Calculated properties

formula & system & theory & remark & calculated mean energy of the majority-spin N p level in the gap (above the valence band edge) [eV] & calculated bottom of the majority-spin N p level in the gap (above the valence band edge) [eV] & calculated top of the majority-spin N p level in the gap (above the valence band edge) [eV] & occupation of the in-gap majority-spin N p state [%] & share on N of the majority-spin N p level in the gap [%] \\
\hline
3C-SiC (space group F-43m) with 0.926% of the Si atoms replaced by N (4.5×10²⁰ cm⁻³) & periodic array of neutral dopants, at the undoped r2SCAN lattice, site symmetry 3m, no spin-orbit coupling & TASK on r²SCAN geometries & not checked against measurements & 1.08 & 1.02 & 1.09 & 100 & 34 \\